With rev-vdW-DF2, we obtain for the reaction Ni(tmeda)Cl2* → NiCl2* + tmeda* on Ni/Si-terminated NiSi(111) precovered with 3.9 I per nm² (1.54 nm² cell, tmeda: tetramethylethylenediamine) (remark: this method missed its lab check on clean surfaces' barriers; the path may rise further; only an estimate, as no saddle converged) an ETS − EIS, with the adsorbed reactant as initial state of 0.31 eV.
With optB88-vdW//rev-vdW-DF2, we obtain for the loss of one H atom from adsorbed CH₃CH(CH₃)NCHCHNC(CH₃)CH₃ to the Ni(111) surface, leaving CH₃CH(CH₃)NCHCNC(CH₃)CH₃* and H* (remark: the same calculation in rev-vdW-DF2 missed its lab check) an ETS − EIS, with the adsorbed reactant as initial state of 0.49 eV.
Calculations on the surface step AlH(acac)* → AlH* + acac* on the Pt(111) surface (acac: acetylacetonate) with r²SCAN+rVV10//rev-vdW-DF2 (remark: the same calculation in rev-vdW-DF2 missed its lab check; a pose with a barely broken bond is lower; DFT didn't follow the whole path) yield an ETS − EIS, with the adsorbed reactant as initial state of 1.38 eV.
With r²SCAN+rVV10//rev-vdW-DF2, we obtain for the reaction Si2H6* → 2 SiH3* on Si-terminated C54-TiSi2(111) precovered with 15.4 F per nm² (slab cell with a surface area of 1.36 nm²) (remark: the same calculation in rev-vdW-DF2 missed its lab check on clean surfaces' barriers; the surface itself rearranges; the layer rearranges into a lower form than its reference; it may split as it lands; the layer has a lower arrangement that the search missed; counts from the reactant's rearranged layer; the top may be too high, as its layer is in a higher form than the reactant's; may include a further rebuilding of the surface; only an estimate, as no saddle converged) an ETS − EIS, with the adsorbed reactant as initial state of 3.11 eV.
Calculations on the Al(CH₃)₃–F bond-breaking step Al(CH₃)₃F* → Al(CH₃)₃* + F* on Al-terminated D023-ZrAl₃(110) with RPBE//rev-vdW-DF2 yield an ETS − EIS, with the adsorbed reactant as initial state of 1.26 eV.
Calculations on the reaction Si(CH3)2(OC(CH3)(CHC(CH3)(O)))* → Si(CH3)(OC(CH3)(CHC(CH3)(O)))* + CH3* on Cu(111) with optB88-vdW//rev-vdW-DF2 (remark: the same calculation in rev-vdW-DF2 missed its lab check) yield an ETS − EIS, with the adsorbed reactant as initial state of 1.24 eV.
With r²SCAN+rVV10//rev-vdW-DF2, we obtain for the reaction Al(N(CH3)2)3* → Al(N(CH3)2)2* + N(CH3)2* on Al-terminated θ-CuAl2(001) precovered with 1.1 iPr-amd per nm² (1.83 nm² cell, iPr-amd: N,N'-diisopropylacetamidinate) (remark: the same calculation in rev-vdW-DF2 missed its lab check on clean surfaces' barriers; the surface itself rearranges) an ETS − EIS, with the adsorbed reactant as initial state of 1.26 eV.
With RPBE//rev-vdW-DF2, we obtain for RuF* → Ru* + F* on the Al,Ru-terminated (110) face of RuAl (remark: the saddle has no imaginary mode on a rigid slab) an ETS − EIS, with the adsorbed reactant as initial state of 0.55 eV.
Calculations on the reaction SiH2Cl2* → SiH2Cl* + Cl* on Si-terminated PtSi(011) (axes b < a < c) precovered with 3.8 CH2CHCH2 per nm² (slab cell with a surface area of 1.58 nm²) with RPBE//rev-vdW-DF2 (remark: the barrier may be too high, as the path starts above the reactants' lowest state; the layer rearranges into a higher form than its reference, and a lower one may exist; the reactant is unbound in this method, so this means little) yield an ETS − EIS, with the adsorbed reactant as initial state of 1.49 eV.
Calculations on dissociation of adsorbed CH₃CH₂C into CH₃CHC* and H* on Al-terminated Ni₂Al₃(10-11) with optB88-vdW//rev-vdW-DF2 (remark: the same calculation in rev-vdW-DF2 missed its lab check) yield an ETS − EIS, with the adsorbed reactant as initial state of 1.10 eV.
With r²SCAN+rVV10//rev-vdW-DF2, we obtain for the reaction Hf(HCl)(NH2)Cl2* → Hf(NH2)Cl2* + HCl* on Hf/N-terminated HfN(100) (remark: the same calculation in rev-vdW-DF2 missed its lab check; freeing the products takes more than this barrier; a reactant or product has no intact minimum; further bonds break past the saddle) an ETS − EIS, with the adsorbed reactant as initial state of 0.33 eV.
With rev-vdW-DF2, we obtain for the reaction Ni(CH2CHCH2)(Cp)* → Ni(CH2CHCH2)* + (Cp)* on Al/Ni-terminated NiAl(110) precovered with 3.0 (Cp) per nm² (slab cell with a surface area of 1.64 nm²) (remark: this method missed its lab check on clean surfaces' barriers; the barrier may be too high, as the path starts above the reactants' lowest state; DFT didn't follow the whole path) an ETS − EIS, with the adsorbed reactant as initial state of 2.15 eV and a TS energy vs. gas-phase reactant of 1.61 eV.
With rev-vdW-DF2, we obtain for acetylacetonate release SiI₃OC(CH₃)(CHC(CH₃)(O))* → acac* + SiI₃* on mixed Co/Si-terminated CoSi₂(110) (acac: acetylacetonate) (remark: this method missed its lab check; a lower, chelated state may have been missed; a lower path, on which other bonds change too, may exist) an ETS − EIS, with the adsorbed reactant as initial state of 0.54 eV.
With RPBE//rev-vdW-DF2, we obtain for the SiCl₂SiCl₃–Cl bond-breaking step Si₂Cl₆* → SiCl₂SiCl₃* + Cl* on Si-terminated NiSi₂(111) with 5.2 CO nm⁻² preadsorbed (slab cell with a surface area of 1.15 nm²) (remark: the surface itself rearranges; the reactant is unbound in this method, so this means little) an ETS − EIS, with the adsorbed reactant as initial state of 1.94 eV.
With rev-vdW-DF2, we obtain for the reaction Ti(N(CH3)2)3(Cp)* → Ti(N(CH3)2)3* + (Cp)* on N/Ti-terminated TiN(100) (remark: this method missed its lab check; the saddle is mainly another motion than the bond's breaking) an ETS − EIS, with the adsorbed reactant as initial state of 0.55 eV and a TS energy vs. gas-phase reactant of -0.49 eV.
Calculations on HCN* → CH* + N* on Si-terminated tetragonal WSi₂(112) with 14.5 preadsorbed Si atoms/nm² (slab cell with a surface area of 1.24 nm²) with rev-vdW-DF2 (remark: this method missed its lab check on clean surfaces' barriers; an adsorbed state may be short-lived; the surface itself rearranges; the search may have missed a lower arrangement of the layer) yield an ETS − EIS, with the adsorbed reactant as initial state of 0.27 eV.
Calculations on the reaction CH3CH(CH3)NH* → CH3CH(CH3)N* + H* on Al/Cu-terminated η2-CuAl(001) (axes b < c < a) with r²SCAN+rVV10//rev-vdW-DF2 (remark: the same calculation in rev-vdW-DF2 missed its lab check) yield an ETS − EIS, with the adsorbed reactant as initial state of 1.60 eV.
With RPBE//rev-vdW-DF2, we obtain for the elementary step Ru(acac)2(CO)₂* → Ru(CH₃C(O)CHC(CH₂)O)(acac)(CO)₂* + H* on Ru(10-15) with 5.9 Si nm⁻² preadsorbed (1.69 nm² cell, acac: acetylacetonate) (remark: the reactant is unbound in this method, so this means little) an ETS − EIS, with the adsorbed reactant as initial state of 0.70 eV.
Calculations on I transfer from adsorbed SiI₃N(CH₃)₂ to the Mo/Si-terminated tetragonal MoSi₂(110) surface to give SiI₂N(CH₃)₂* and I* with rev-vdW-DF2 (remark: this method missed its lab check; only an estimate, as no saddle converged; further bonds break past the saddle) yield an ETS − EIS, with the adsorbed reactant as initial state of 0.11 eV and a TS energy vs. gas-phase reactant of -2.77 eV.
With rev-vdW-DF2, we obtain for the dissociation of adsorbed SiBrCl₂ to adsorbed SiBrCl and Cl on Sc/Si-terminated ScSi(010) (unit cell with c < a < b) (remark: this method missed its lab check; the barrier may be too low, as DFT didn't follow the whole path) an ETS − EIS, with the adsorbed reactant as initial state of 0.08 eV.
With rev-vdW-DF2, we obtain for the dissociation of adsorbed CH₃OH into adsorbed CH₂OH and H on F-precovered Rh(111) (11.9 F atoms per nm²) (slab cell with a surface area of 1.01 nm²) (remark: this method missed its lab check on clean surfaces' barriers; the barrier may be too high, as the path starts above the reactants' lowest state; only an estimate, as no saddle converged) an ETS − EIS, with the adsorbed reactant as initial state of 1.53 eV.
With RPBE//rev-vdW-DF2, we obtain for the reaction MoHCp2* → MoH(Cp)* + (Cp)* on Si-terminated Mo5Si3(110) (remark: the barrier may be far too high, as the path may not begin at the reactant's lowest pose) an ETS − EIS, with the adsorbed reactant as initial state of 0.55 eV.
Calculations on the dissociation of adsorbed Ir(CH₂CHCH₂) into adsorbed Ir(CH₂CCH₂) and H on N-precovered Ir(111) (5.8 N atoms per nm²) (slab cell with a surface area of 1.03 nm²) with optB88-vdW//rev-vdW-DF2 (remark: the same calculation in rev-vdW-DF2 missed its lab check on clean surfaces' barriers; the barrier may be too low, as DFT didn't follow the whole path; DFT didn't follow the whole path) yield an ETS − EIS, with the adsorbed reactant as initial state of 1.62 eV and a reverse barrier referenced to the products adsorbed separately of 0.51 eV.
With r²SCAN+rVV10//rev-vdW-DF2, we obtain for the TaI₄–I bond-breaking step TaI₅* → TaI₄* + I* on Al-terminated Al₃Ta(110) with 7.2 CH₃ nm⁻² preadsorbed (slab cell with a surface area of 1.4 nm²) (remark: the same calculation in rev-vdW-DF2 missed its lab check on clean surfaces' barriers; the layer has a lower arrangement that the search missed; the layer rearranges into a higher form than its reference, and a lower one may exist; only an estimate, as no saddle converged) an ETS − EIS, with the adsorbed reactant as initial state of 0.12 eV.